Ca3Zr2Bi3 (P63/mcm) by r2SCAN+rVV10 → modulus of rigidity 31 GPa, Young modulus 78 GPa